{"formula": "RbAg2AuS2", "sg": "C2/m", "case": "C2/m order with 33% unlike pairs", "xc": "MACE-MPA-0 (machine-learned potential)", "bulk elastic modulus [GPa]": 13}
{"formula": "Ta2MoRe", "sg": "Fm-3m", "xc": "r2SCAN meta-GGA", "remark": "doubtful", "bulk elastic modulus [GPa]": 273}
{"formula": "PdRu8", "sg": "I4/mmm", "xc": "GFN1-xTB (tight binding)", "bulk elastic modulus [GPa]": 173}
{"formula": "Fe2Pd3Ni3", "sg": "Pmmm", "xc": "HSE06 hybrid DFT", "remark": "doubtful: it relaxed to a cell whose proportions differ from the given one's by over 8%", "bulk elastic modulus [GPa]": 146}
{"formula": "HfSc5Ru8In2", "sg": "P2/m", "xc": "r2SCAN meta-GGA", "bulk elastic modulus [GPa]": 167}
{"formula": "HgZn5S5Se", "sg": "P3m1", "xc": "PET-OMAD-S (machine-learned potential)", "bulk elastic modulus [GPa]": 70}
{"formula": "Zr3Bi2Sb", "sg": "Cmcm", "xc": "PET-OMAD-S (machine-learned potential)", "bulk elastic modulus [GPa]": 93}
{"formula": "Ir8Li3ZnGe4", "sg": "I4/mmm", "xc": "r2SCAN meta-GGA", "bulk elastic modulus [GPa]": 201}
{"formula": "AgFeRh4Al2", "sg": "P4/mmm", "xc": "r2SCAN meta-GGA", "bulk elastic modulus [GPa]": 202}
{"formula": "CuCd2AlTe4", "sg": "I-42m", "xc": "r2SCAN meta-GGA", "bulk elastic modulus [GPa]": 47}
{"formula": "Fr3RbAu4", "sg": "Pmmm", "xc": "PET-MAD-S 1.6 (machine-learned potential)", "bulk elastic modulus [GPa]": 16}
{"formula": "SeO2", "sg": "Fm-3m", "xc": "MACE-MPA-0+D3(BJ) (machine-learned potential)", "bulk elastic modulus [GPa]": 149}